First-principles data

Calculations on the (010) surface of CdZn2O3 in Cc (10.1 Å film) with BEEF-vdW yield an ionization energy of 5.78 eV.